Relaxed structures from a DFT study of S on C's site at the C core of the basal 90° Shockley partial in SiC (P63mc)

They can include metastable forms and reference structures, such as a clean host or a free molecule. Learned potentials proposed many of the starting structures, and made any amorphous part.

The defect in the dipole's cell (C447SSi448), relaxed in r2SCAN:
896
Lattice="19.5304 -20.1947 -1.4829 17.7455 20.1947 1.5496 0 0 12.3107" pbc="T T T"
C 6.991 -2.965 -0.06
Si 5.296 -2.252 -0.062
C 19.091 -17.972 -0.022
Si 20.888 -17.346 -0.016
C 20.975 -15.451 0.002
C 15.685 -15.426 -0.01
Si 17.459 -14.804 -0.002
Si 22.768 -14.825 0.011
C 17.497 -12.91 0.017
C 22.811 -12.919 0.03
Si 15.735 -12.28 0.016
Si 21.039 -12.288 0.026
C 10.427 -10.412 0.023
C 15.737 -10.401 0.032
C 21.052 -10.392 0.042
Si 13.964 -9.785 0.032
Si 19.274 -9.764 0.041
C 8.646 -7.943 0.008
C 13.947 -7.907 0.048
Si 10.415 -7.347 0.031
C 10.402 -5.493 0.048
C 31.811 -5.32 0.029
Si 6.929 -4.833 -0.023
Si 28.181 -4.577 0.036
C 33.73 -2.814 -0.001
C 28.171 -2.603 0.002
Si 31.964 -2.152 -0.019
Si 26.382 -12.312 0.051
C 26.397 -10.395 0.054
Si 24.618 -9.747 0.051
C 19.255 -7.867 0.057
C 24.617 -7.831 0.064
C 29.972 -7.827 0.052
Si 15.705 -7.274 0.058
Si 21.027 -7.234 0.063
Si 26.401 -7.179 0.066
C 15.662 -5.391 0.081
C 20.977 -5.341 0.082
C 26.386 -5.257 0.079
Si 12.13 -4.842 0.085
Si 17.409 -4.737 0.083
Si 22.746 -4.694 0.091
C 12.074 -2.948 0.118
C 17.3 -2.841 0.105
C 22.632 -2.8 0.12
Si 10.292 -2.372 0.131
Si 15.513 -2.234 0.118
Si 20.809 -2.189 0.111
Si 26.231 -2.075 0.13
C 20.593 -0.304 0.129
Si 18.793 0.322 0.116
C 15.322 -0.34 0.15
Si 24.056 0.371 0.19
C 25.847 -0.22 0.298
Si 13.556 0.319 0.329
C 9.75 -0.551 0.445
C 8.212 -0.555 1.175
C 29.618 -0.196 1.304
Si 4.663 0.301 1.445
Si 31.407 0.385 1.428
Si 18.235 -17.334 1.518
C 18.322 -15.442 1.535
Si 14.83 -14.778 1.532
Si 20.104 -14.813 1.543
Si 7.765 -7.34 1.542
C 7.776 -5.484 1.529
C 4.414 -2.879 1.482
C 30.996 -2.761 1.533
Si 7.859 -2.387 1.474
Si 2.69 -2.214 1.479
Si 34.662 -2.187 1.533
Si 29.209 -2.052 1.501
C 2.865 -0.317 1.461
C 34.867 -0.294 1.498
Si 36.668 0.331 1.516
C 4.895 2.193 1.473
C 31.581 2.274 1.502
Si 6.732 2.792 1.486
Si 33.355 2.88 1.518
Si 28.165 3.022 1.526
C 6.798 4.694 1.517
C 28.177 4.87 1.542
Si 29.946 5.451 1.541
C 12.204 9.772 1.548
Si 10.427 10.436 1.543
Si 15.774 10.404 1.549
C 15.797 12.306 1.532
C 21.099 12.287 1.54
Si 17.582 12.931 1.531
Si 22.871 12.896 1.542
Si 12.241 12.972 1.529
C 17.64 14.823 1.513
C 22.905 14.771 1.524
Si 14.096 15.482 1.508
Si 19.43 15.453 1.512
C 19.543 17.349 1.488
Si 17.799 17.994 1.483
C 23.642 -15.463 1.551
C 14.854 -12.896 1.551
C 20.148 -12.913 1.561
C 25.481 -12.937 1.585
Si 13.089 -12.273 1.552
Si 18.381 -12.286 1.56
Si 23.707 -12.292 1.575
C 13.086 -10.406 1.566
C 18.39 -10.397 1.576
C 23.724 -10.387 1.586
Si 11.311 -9.803 1.563
Si 16.616 -9.772 1.576
Si 21.942 -9.755 1.585
Si 27.29 -9.747 1.596
C 11.301 -7.939 1.57
C 16.596 -7.883 1.593
C 21.931 -7.852 1.6
C 27.296 -7.819 1.602
Si 13.057 -7.305 1.587
Si 18.359 -7.249 1.598
Si 23.71 -7.211 1.606
Si 29.08 -7.172 1.59
C 13.025 -5.431 1.611
C 18.307 -5.36 1.618
C 23.671 -5.311 1.624
C 29.093 -5.237 1.577
Si 9.537 -4.903 1.597
Si 14.76 -4.764 1.617
Si 20.066 -4.717 1.625
Si 30.924 -4.662 1.565
Si 25.451 -4.646 1.629
C 14.662 -2.867 1.641
C 19.952 -2.824 1.647
Si 18.15 -2.206 1.646
C 10.49 2.1 1.628
C 15.946 2.199 1.63
C 21.256 2.231 1.637
C 26.43 2.392 1.637
Si 12.286 2.771 1.633
Si 17.71 2.84 1.627
Si 22.992 2.88 1.641
C 12.229 4.669 1.592
C 17.616 4.727 1.602
C 22.923 4.764 1.608
Si 8.608 5.294 1.566
Si 14.014 5.328 1.594
Si 19.382 5.368 1.602
Si 24.665 5.436 1.595
C 8.629 7.224 1.556
C 13.988 7.234 1.574
C 19.339 7.26 1.581
C 24.643 7.305 1.578
C 29.952 7.321 1.56
Si 12.198 7.857 1.563
Si 17.557 7.88 1.575
Si 22.87 7.901 1.579
Si 28.178 7.925 1.563
C 17.549 9.77 1.556
C 22.857 9.773 1.564
Si 21.089 10.402 1.558
Si 26.396 10.388 1.566
C 9.548 -3.072 1.651
C 25.359 -2.746 1.665
Si 12.874 -2.274 1.66
Si 23.499 -2.157 1.663
C 12.57 -0.39 1.74
C 17.958 -0.319 1.661
C 23.231 -0.278 1.714
Si 16.161 0.308 1.678
Si 21.436 0.34 1.672
Si 10.657 0.205 1.831
Si 26.627 0.546 1.88
Si 7.46 0.21 2.796
Si 28.831 0.549 2.807
C 5.585 -0.355 2.922
C 6.998 -2.98 3.024
Si 5.318 -2.251 3.006
C 32.229 -0.265 2.982
Si 2.034 0.323 2.999
Si 34.026 0.347 3.031
C 7.664 2.113 2.995
C 2.217 2.216 3.009
C 29.006 2.396 3.044
Si 4.03 2.835 3.011
Si 30.764 2.943 3.048
Si 16.774 15.463 3.049
C 16.887 17.361 3.028
C 19.088 -17.97 3.058
Si 20.884 -17.343 3.064
C 15.684 -15.426 3.068
C 20.973 -15.448 3.081
Si 17.458 -14.803 3.076
Si 22.765 -14.822 3.09
C 17.497 -12.91 3.095
C 22.809 -12.917 3.109
Si 15.735 -12.28 3.094
Si 21.038 -12.286 3.105
Si 26.384 -12.311 3.128
C 10.428 -10.412 3.1
C 15.736 -10.401 3.109
C 21.052 -10.391 3.119
C 26.398 -10.394 3.132
Si 13.964 -9.784 3.108
Si 19.274 -9.763 3.118
Si 24.619 -9.747 3.129
C 8.647 -7.946 3.086
C 13.946 -7.906 3.122
C 19.256 -7.867 3.134
C 24.617 -7.83 3.142
C 29.972 -7.826 3.129
Si 10.42 -7.352 3.111
Si 15.702 -7.266 3.131
Si 21.028 -7.234 3.141
Si 26.401 -7.178 3.144
C 10.413 -5.504 3.13
C 15.655 -5.381 3.15
C 31.811 -5.32 3.107
Si 6.93 -4.848 3.059
Si 28.181 -4.577 3.114
C 33.73 -2.814 3.078
C 28.171 -2.603 3.079
Si 31.963 -2.152 3.059
C 34.197 2.238 3.056
Si 9.53 2.695 3.136
C 9.518 4.63 3.115
C 14.935 4.707 3.137
C 20.279 4.74 3.145
C 25.545 4.835 3.135
C 30.809 4.816 3.075
Si 5.915 5.343 3.053
Si 11.311 5.296 3.124
Si 16.71 5.354 3.137
Si 22.033 5.386 3.142
Si 27.3 5.469 3.091
C 11.306 7.219 3.105
C 16.67 7.251 3.117
C 21.997 7.272 3.121
C 27.294 7.329 3.1
Si 9.525 7.867 3.093
Si 14.883 7.871 3.11
Si 20.22 7.887 3.117
Si 25.52 7.918 3.113
C 9.535 9.789 3.083
C 14.88 9.769 3.091
C 20.207 9.77 3.099
C 25.511 9.779 3.107
Si 13.102 10.413 3.085
Si 18.437 10.404 3.093
Si 23.737 10.393 3.101
C 13.124 12.325 3.07
C 18.455 12.298 3.074
C 23.739 12.265 3.085
Si 14.918 12.942 3.068
Si 20.231 12.92 3.075
C 14.972 14.838 3.05
C 20.282 14.807 3.057
Si 22.062 15.423 3.058
C 20.978 -5.342 3.159
C 26.386 -5.257 3.157
Si 12.14 -4.822 3.151
Si 17.403 -4.733 3.157
Si 22.747 -4.694 3.169
C 12.085 -2.937 3.186
C 17.293 -2.839 3.176
C 22.634 -2.8 3.197
Si 10.315 -2.398 3.217
Si 15.498 -2.224 3.182
Si 20.812 -2.188 3.188
Si 26.232 -2.076 3.208
C 15.276 -0.337 3.2
C 20.602 -0.304 3.206
Si 18.806 0.324 3.192
C 13.247 2.166 3.171
C 18.617 2.216 3.168
C 23.87 2.262 3.186
Si 15.023 2.817 3.164
Si 20.366 2.855 3.171
Si 25.571 2.974 3.173
Si 13.433 0.273 3.252
Si 24.057 0.371 3.268
C 25.848 -0.22 3.376
C 9.897 -0.564 3.506
C 8.304 -0.551 4.212
C 29.617 -0.196 4.382
Si 7.893 -2.383 4.539
C 2.914 -0.316 4.519
Si 4.746 0.296 4.487
Si 31.406 0.385 4.506
C 4.923 2.189 4.535
Si 6.767 2.77 4.543
C 17.978 19.89 4.545
Si 18.234 -17.333 4.596
C 23.646 -15.467 4.623
C 18.321 -15.441 4.613
Si 14.83 -14.779 4.61
Si 20.103 -14.812 4.621
C 14.855 -12.896 4.629
C 20.147 -12.913 4.639
Si 13.09 -12.274 4.629
Si 18.381 -12.285 4.637
C 13.087 -10.409 4.643
Si 11.313 -9.806 4.641
C 11.305 -7.945 4.649
Si 7.767 -7.343 4.622
C 7.781 -5.488 4.609
Si 30.923 -4.662 4.643
C 4.429 -2.872 4.555
C 30.996 -2.761 4.611
Si 2.704 -2.212 4.552
Si 34.661 -2.187 4.612
Si 29.208 -2.052 4.579
C 34.864 -0.293 4.577
Si 36.663 0.333 4.597
C 31.581 2.274 4.579
Si 33.354 2.88 4.596
Si 28.165 3.022 4.604
C 6.81 4.682 4.585
C 28.177 4.87 4.619
Si 8.618 5.29 4.639
Si 29.946 5.451 4.618
C 8.631 7.223 4.631
C 29.952 7.32 4.637
Si 12.201 7.863 4.642
Si 28.179 7.924 4.64
C 12.205 9.776 4.626
C 17.549 9.771 4.635
C 22.856 9.771 4.643
Si 10.428 10.438 4.621
Si 15.775 10.406 4.628
Si 21.088 10.4 4.636
Si 26.396 10.386 4.645
C 15.797 12.307 4.61
C 21.098 12.285 4.618
Si 17.582 12.931 4.61
Si 22.87 12.891 4.621
Si 12.241 12.972 4.607
C 17.639 14.822 4.592
C 22.904 14.765 4.603
Si 14.096 15.482 4.586
Si 19.429 15.451 4.592
C 19.539 17.347 4.572
Si 17.797 17.994 4.566
C 25.482 -12.941 4.659
Si 23.708 -12.293 4.651
C 18.389 -10.397 4.653
C 23.724 -10.388 4.664
Si 16.615 -9.77 4.651
Si 21.943 -9.756 4.662
Si 27.29 -9.746 4.673
C 16.595 -7.881 4.666
C 21.932 -7.852 4.677
C 27.296 -7.818 4.679
Si 13.058 -7.304 4.661
Si 18.359 -7.248 4.674
Si 23.71 -7.211 4.684
Si 29.08 -7.172 4.668
C 13.028 -5.43 4.681
C 18.307 -5.36 4.691
C 23.671 -5.311 4.702
C 29.093 -5.237 4.655
Si 9.545 -4.912 4.675
Si 14.762 -4.76 4.691
Si 20.066 -4.717 4.7
Si 25.451 -4.646 4.707
C 9.565 -3.083 4.731
C 14.668 -2.866 4.714
C 19.952 -2.824 4.721
C 25.359 -2.746 4.743
Si 12.881 -2.268 4.729
Si 18.149 -2.205 4.714
Si 23.499 -2.157 4.741
C 17.956 -0.318 4.721
Si 16.151 0.308 4.72
C 10.513 2.09 4.709
C 15.952 2.201 4.702
C 21.255 2.231 4.716
C 26.43 2.391 4.715
Si 12.305 2.77 4.701
Si 17.712 2.84 4.702
Si 22.992 2.88 4.719
C 12.237 4.673 4.668
C 17.619 4.728 4.68
C 22.923 4.764 4.686
Si 14.02 5.332 4.67
Si 19.383 5.368 4.679
Si 24.665 5.436 4.673
C 13.991 7.238 4.651
C 19.341 7.26 4.659
C 24.643 7.305 4.655
Si 17.559 7.881 4.653
Si 22.87 7.899 4.657
C 12.601 -0.385 4.791
C 23.233 -0.278 4.793
Si 21.438 0.34 4.75
Si 10.715 0.188 4.943
Si 26.626 0.546 4.958
Si 7.509 0.21 5.879
Si 28.831 0.549 5.885
C 5.621 -0.353 5.993
C 19.092 -17.97 6.132
Si 20.889 -17.345 6.136
C 15.684 -15.426 6.146
Si 6.94 -4.836 6.137
C 7.022 -2.962 6.099
Si 5.338 -2.245 6.08
Si 31.963 -2.152 6.137
C 32.228 -0.264 6.06
Si 2.057 0.322 6.061
Si 34.024 0.348 6.109
C 7.684 2.111 6.067
C 2.226 2.215 6.078
C 34.196 2.238 6.134
C 29.006 2.395 6.122
Si 4.042 2.829 6.077
Si 30.764 2.943 6.126
Si 5.92 5.336 6.122
C 13.125 12.326 6.149
Si 14.918 12.942 6.146
C 14.972 14.838 6.129
C 20.286 14.808 6.135
Si 22.068 15.427 6.135
Si 16.774 15.463 6.128
C 16.885 17.36 6.107
C 20.975 -15.45 6.156
Si 17.458 -14.803 6.154
Si 22.769 -14.826 6.164
C 17.497 -12.91 6.173
C 22.81 -12.92 6.185
Si 15.735 -12.28 6.171
Si 21.039 -12.288 6.182
Si 26.384 -12.312 6.203
C 10.428 -10.413 6.178
C 15.737 -10.402 6.186
C 21.052 -10.392 6.197
C 26.397 -10.394 6.209
Si 13.965 -9.786 6.184
Si 19.274 -9.764 6.195
Si 24.619 -9.747 6.207
C 8.648 -7.945 6.166
C 13.949 -7.91 6.195
C 19.255 -7.867 6.211
C 24.617 -7.831 6.22
C 29.972 -7.827 6.207
Si 10.423 -7.356 6.189
Si 15.704 -7.268 6.206
Si 21.028 -7.234 6.218
Si 26.401 -7.178 6.222
C 10.42 -5.511 6.207
C 15.66 -5.385 6.223
C 20.977 -5.342 6.236
C 26.386 -5.257 6.235
C 31.81 -5.32 6.185
Si 12.147 -4.829 6.221
Si 17.407 -4.735 6.232
Si 22.746 -4.694 6.246
Si 28.181 -4.577 6.192
C 17.304 -2.842 6.25
C 33.729 -2.814 6.156
C 28.17 -2.603 6.157
Si 15.516 -2.226 6.246
C 13.266 2.17 6.238
C 18.613 2.215 6.247
Si 9.552 2.693 6.21
Si 15.032 2.822 6.235
Si 20.364 2.854 6.249
C 9.525 4.631 6.189
C 14.941 4.712 6.214
C 20.278 4.74 6.224
C 25.545 4.835 6.213
C 30.809 4.816 6.152
Si 11.316 5.299 6.198
Si 16.713 5.356 6.214
Si 22.033 5.386 6.221
Si 27.3 5.469 6.169
C 11.308 7.221 6.182
C 16.672 7.253 6.195
C 21.997 7.271 6.2
C 27.294 7.33 6.177
Si 9.526 7.868 6.169
Si 14.884 7.872 6.187
Si 20.22 7.887 6.196
Si 25.52 7.918 6.191
C 9.536 9.79 6.16
C 14.881 9.77 6.17
C 20.207 9.77 6.178
C 25.511 9.778 6.185
Si 13.103 10.414 6.164
Si 18.437 10.404 6.171
Si 23.738 10.392 6.18
C 18.456 12.299 6.152
C 23.74 12.264 6.164
Si 20.233 12.921 6.153
C 12.103 -2.947 6.256
C 22.633 -2.8 6.274
Si 10.337 -2.399 6.293
Si 20.81 -2.189 6.264
Si 26.231 -2.076 6.286
C 15.324 -0.338 6.254
C 20.597 -0.304 6.282
Si 13.51 0.276 6.253
Si 18.798 0.323 6.262
Si 24.056 0.371 6.347
C 23.869 2.262 6.265
Si 25.571 2.973 6.251
C 25.847 -0.22 6.454
C 9.956 -0.56 6.573
C 8.336 -0.537 7.322
C 29.616 -0.195 7.46
C 4.436 -2.869 7.626
Si 7.923 -2.364 7.624
Si 2.709 -2.211 7.624
C 2.916 -0.316 7.588
Si 4.749 0.296 7.553
Si 31.405 0.385 7.584
C 4.923 2.188 7.604
Si 6.764 2.768 7.609
C 19.546 17.349 7.644
Si 17.802 17.995 7.64
C 17.991 19.891 7.614
Si 18.237 -17.334 7.672
C 23.648 -15.47 7.699
C 18.322 -15.442 7.69
Si 14.83 -14.778 7.688
Si 20.105 -14.814 7.698
C 14.855 -12.896 7.707
C 20.149 -12.914 7.717
C 25.483 -12.943 7.736
Si 13.09 -12.273 7.707
Si 18.382 -12.286 7.715
Si 23.709 -12.295 7.728
C 13.088 -10.407 7.721
C 18.39 -10.398 7.73
C 23.724 -10.389 7.741
Si 11.312 -9.806 7.72
Si 16.616 -9.772 7.728
Si 21.943 -9.756 7.74
C 11.304 -7.945 7.73
C 16.595 -7.883 7.743
Si 7.767 -7.335 7.7
Si 13.062 -7.314 7.734
Si 29.08 -7.173 7.745
C 7.783 -5.478 7.689
C 13.039 -5.449 7.748
C 29.093 -5.238 7.733
Si 9.552 -4.91 7.746
Si 30.923 -4.662 7.721
C 30.995 -2.761 7.689
Si 34.662 -2.187 7.688
Si 29.208 -2.052 7.657
C 34.868 -0.293 7.651
Si 36.669 0.332 7.668
C 31.581 2.274 7.658
Si 33.354 2.881 7.674
Si 28.165 3.022 7.682
C 6.81 4.681 7.656
C 12.242 4.678 7.743
C 28.177 4.87 7.697
Si 8.616 5.294 7.707
Si 14.021 5.334 7.745
Si 29.946 5.451 7.696
C 8.63 7.225 7.705
C 13.992 7.238 7.728
C 19.34 7.26 7.738
C 24.643 7.305 7.733
C 29.952 7.32 7.715
Si 12.201 7.86 7.721
Si 17.558 7.881 7.732
Si 22.87 7.9 7.735
Si 28.179 7.924 7.718
C 12.205 9.774 7.705
C 17.55 9.771 7.714
C 22.857 9.771 7.721
Si 10.428 10.436 7.699
Si 15.774 10.404 7.707
Si 21.089 10.402 7.714
Si 26.397 10.387 7.724
C 15.798 12.306 7.689
C 21.101 12.288 7.695
Si 17.583 12.931 7.688
Si 22.873 12.896 7.698
Si 12.241 12.972 7.685
C 17.641 14.823 7.67
C 22.912 14.772 7.68
Si 14.096 15.483 7.664
Si 19.432 15.453 7.669
Si 27.29 -9.748 7.751
C 21.931 -7.852 7.755
C 27.296 -7.82 7.757
Si 18.359 -7.249 7.751
Si 23.71 -7.211 7.761
C 18.307 -5.361 7.769
C 23.671 -5.311 7.78
Si 14.771 -4.771 7.764
Si 20.066 -4.718 7.778
Si 25.45 -4.646 7.784
C 9.583 -3.092 7.797
C 14.694 -2.878 7.784
C 19.953 -2.824 7.8
C 25.358 -2.746 7.821
Si 12.919 -2.284 7.785
Si 18.152 -2.208 7.791
Si 23.497 -2.157 7.819
C 12.721 -0.393 7.771
C 17.959 -0.321 7.802
Si 16.166 0.306 7.787
Si 21.432 0.339 7.828
C 10.535 2.098 7.778
C 15.947 2.198 7.785
C 21.254 2.23 7.794
C 26.43 2.391 7.792
Si 12.306 2.782 7.76
Si 17.711 2.839 7.782
Si 22.991 2.88 7.797
C 17.617 4.727 7.76
C 22.922 4.764 7.764
Si 19.382 5.368 7.758
Si 24.665 5.435 7.751
C 23.229 -0.278 7.871
Si 10.875 0.192 7.962
Si 26.626 0.546 8.036
Si 7.493 0.219 9.005
Si 28.831 0.549 8.964
C 5.589 -0.348 9.069
C 32.23 -0.264 9.137
Si 2.052 0.321 9.131
C 7.661 2.125 9.138
C 19.092 -17.971 9.209
Si 20.89 -17.347 9.213
C 20.976 -15.452 9.234
C 15.685 -15.426 9.223
Si 17.459 -14.804 9.232
Si 22.769 -14.827 9.241
Si 15.735 -12.28 9.249
C 8.648 -7.944 9.243
Si 6.947 -4.812 9.216
C 7.029 -2.925 9.181
C 33.73 -2.814 9.232
C 28.17 -2.603 9.235
Si 5.331 -2.235 9.153
Si 31.964 -2.152 9.214
Si 13.577 0.324 9.193
Si 34.027 0.347 9.185
C 2.226 2.213 9.153
C 34.198 2.238 9.21
C 29.006 2.396 9.199
Si 4.042 2.826 9.151
Si 30.764 2.943 9.203
C 30.809 4.816 9.23
Si 5.922 5.333 9.197
Si 27.3 5.469 9.247
Si 9.526 7.862 9.247
C 9.536 9.786 9.238
C 14.879 9.766 9.25
Si 13.102 10.412 9.242
Si 18.438 10.405 9.249
C 13.125 12.324 9.226
C 18.458 12.3 9.23
C 23.741 12.268 9.241
Si 14.918 12.942 9.224
Si 20.235 12.923 9.23
C 14.972 14.838 9.206
C 20.29 14.811 9.211
Si 22.072 15.432 9.21
Si 16.774 15.464 9.204
C 16.887 17.361 9.181
C 17.497 -12.91 9.25
C 22.811 -12.921 9.262
Si 21.039 -12.288 9.259
Si 26.383 -12.314 9.281
C 10.428 -10.412 9.257
C 15.737 -10.401 9.264
C 21.052 -10.392 9.275
C 26.397 -10.396 9.286
Si 13.964 -9.785 9.264
Si 19.274 -9.764 9.273
Si 24.619 -9.748 9.284
C 13.947 -7.907 9.279
C 19.255 -7.867 9.289
C 24.617 -7.831 9.297
C 29.972 -7.828 9.285
Si 10.419 -7.352 9.27
Si 15.705 -7.275 9.284
Si 21.027 -7.234 9.296
Si 26.401 -7.179 9.299
C 10.416 -5.505 9.289
C 15.663 -5.393 9.301
C 20.976 -5.341 9.315
C 26.386 -5.257 9.313
C 31.811 -5.32 9.263
Si 12.156 -4.863 9.282
Si 17.41 -4.738 9.311
Si 22.745 -4.694 9.324
Si 28.181 -4.577 9.27
C 12.133 -3.007 9.304
C 17.305 -2.843 9.331
Si 10.382 -2.365 9.33
Si 15.518 -2.24 9.322
Si 20.808 -2.189 9.344
C 15.326 -0.344 9.344
Si 18.792 0.322 9.347
C 13.25 2.164 9.314
C 18.612 2.213 9.326
C 23.869 2.261 9.342
Si 9.51 2.706 9.256
Si 15.029 2.828 9.321
Si 20.364 2.853 9.327
Si 25.571 2.974 9.329
C 9.512 4.637 9.254
C 14.934 4.709 9.293
C 20.278 4.739 9.302
C 25.545 4.835 9.291
Si 11.307 5.282 9.275
Si 16.71 5.354 9.294
Si 22.033 5.386 9.299
C 11.307 7.211 9.261
C 16.669 7.25 9.273
C 21.996 7.271 9.278
C 27.294 7.33 9.255
Si 14.88 7.865 9.268
Si 20.22 7.888 9.274
Si 25.52 7.918 9.269
C 20.208 9.771 9.256
C 25.511 9.779 9.263
Si 23.738 10.395 9.257
C 22.631 -2.8 9.353
Si 26.231 -2.076 9.363
C 20.592 -0.305 9.363
Si 24.055 0.371 9.424
C 10.391 -0.59 9.454
C 25.846 -0.22 9.531
C 29.618 -0.196 10.537
C 7.984 -0.406 10.646
Si 4.711 0.292 10.635
Si 18.237 -17.335 10.75
C 4.427 -2.867 10.702
Si 7.874 -2.297 10.729
Si 2.7 -2.212 10.701
Si 29.209 -2.052 10.734
C 2.891 -0.317 10.665
C 34.868 -0.293 10.729
Si 36.67 0.331 10.745
Si 31.407 0.385 10.661
C 4.913 2.184 10.688
C 31.582 2.274 10.735
Si 6.751 2.77 10.697
C 6.805 4.681 10.737
C 17.641 14.823 10.746
Si 14.096 15.482 10.741
Si 19.432 15.454 10.744
C 19.545 17.349 10.717
Si 17.802 17.995 10.714
C 17.989 19.89 10.688
C 23.646 -15.469 10.779
C 18.323 -15.443 10.768
Si 14.83 -14.778 10.765
Si 20.105 -14.814 10.775
C 14.855 -12.896 10.785
C 20.149 -12.914 10.794
C 25.483 -12.941 10.815
Si 13.09 -12.273 10.785
Si 18.382 -12.287 10.793
Si 23.708 -12.294 10.806
C 13.087 -10.407 10.8
C 18.39 -10.398 10.809
C 23.724 -10.388 10.819
Si 11.312 -9.805 10.798
Si 16.616 -9.772 10.808
Si 21.943 -9.756 10.818
Si 27.29 -9.749 10.828
C 11.304 -7.942 10.808
C 16.595 -7.883 10.824
C 21.931 -7.852 10.833
C 27.296 -7.82 10.835
Si 7.77 -7.33 10.775
Si 13.059 -7.309 10.822
Si 18.359 -7.249 10.831
Si 23.71 -7.211 10.839
Si 29.08 -7.173 10.823
C 7.786 -5.47 10.763
C 13.033 -5.432 10.846
C 18.306 -5.36 10.85
C 29.093 -5.238 10.81
Si 9.542 -4.868 10.817
Si 14.787 -4.798 10.849
Si 30.923 -4.662 10.798
C 30.996 -2.761 10.766
Si 34.663 -2.187 10.765
C 10.337 2.051 10.85
Si 33.355 2.88 10.751
Si 28.165 3.022 10.759
C 12.205 4.612 10.824
C 17.616 4.725 10.837
C 22.923 4.764 10.841
C 28.177 4.87 10.775
Si 8.612 5.287 10.787
Si 13.998 5.305 10.826
Si 19.382 5.367 10.836
Si 24.665 5.436 10.828
Si 29.946 5.451 10.774
C 8.629 7.22 10.785
C 13.98 7.22 10.807
C 19.339 7.259 10.815
C 24.643 7.305 10.811
C 29.952 7.321 10.793
Si 12.196 7.856 10.798
Si 17.558 7.88 10.809
Si 22.87 7.901 10.813
Si 28.179 7.924 10.796
C 12.204 9.771 10.782
C 17.55 9.77 10.791
C 22.858 9.773 10.798
Si 10.427 10.435 10.776
Si 15.774 10.404 10.784
Si 21.091 10.404 10.792
Si 26.396 10.388 10.801
C 15.798 12.306 10.766
C 21.104 12.292 10.773
Si 17.583 12.931 10.765
Si 22.877 12.904 10.775
Si 12.24 12.971 10.762
C 22.918 14.784 10.757
C 23.671 -5.311 10.857
Si 20.065 -4.718 10.858
Si 25.45 -4.646 10.862
C 9.561 -3.016 10.857
C 14.716 -2.903 10.875
C 19.95 -2.823 10.88
C 25.358 -2.746 10.899
Si 12.928 -2.519 10.868
Si 18.146 -2.206 10.876
Si 23.497 -2.157 10.897
S 12.523 -0.396 10.946
C 17.943 -0.32 10.888
C 23.229 -0.278 10.949
Si 9.759 0.172 10.926
Si 16.141 0.312 10.895
Si 21.432 0.339 10.906
C 15.943 2.2 10.864
C 21.254 2.23 10.871
C 26.43 2.392 10.87
Si 12.224 2.673 10.854
Si 17.71 2.838 10.861
Si 22.991 2.88 10.874
Si 26.627 0.546 11.113
Si 28.832 0.549 12.04
C 5.447 -0.354 12.215
C 32.231 -0.264 12.214
Si 7.221 0.239 12.157
Si 2.045 0.32 12.218
C 2.223 2.212 12.235
Si 4.035 2.827 12.236
Si 34.028 0.347 12.262
C 7.597 2.126 12.267
C 34.198 2.237 12.288
C 29.006 2.396 12.277
Si 30.764 2.943 12.281
C 30.809 4.817 12.308
Si 5.918 5.337 12.279
Si 27.3 5.469 12.324
C 11.304 7.207 12.336
C 16.668 7.249 12.349
C 27.294 7.33 12.333
Si 9.524 7.861 12.325
Si 14.878 7.864 12.341
Si 25.519 7.918 12.346
C 9.535 9.785 12.316
C 14.879 9.765 12.323
C 20.208 9.771 12.332
C 25.511 9.779 12.34
Si 13.102 10.411 12.318
Si 18.438 10.405 12.326
Si 23.739 10.397 12.334
C 13.125 12.324 12.303
C 18.457 12.3 12.307
C 23.743 12.272 12.318
Si 14.918 12.942 12.301
Si 20.234 12.923 12.308
C 14.972 14.838 12.283
C 20.287 14.811 12.288
Si 22.068 15.433 12.287
Si 16.775 15.464 12.281
C 16.887 17.361 12.258
C 13.243 2.159 12.417
C 18.612 2.214 12.403
C 23.87 2.262 12.419
Si 9.473 2.701 12.375
Si 15.024 2.825 12.396
Si 20.364 2.854 12.405
Si 25.571 2.974 12.406
C 9.499 4.631 12.352
C 14.931 4.706 12.37
C 20.278 4.739 12.379
C 25.545 4.835 12.368
Si 11.3 5.277 12.354
Si 16.708 5.353 12.369
Si 22.033 5.386 12.376
C 21.996 7.271 12.354
Si 20.22 7.887 12.35
C 17.984 19.89 13.769
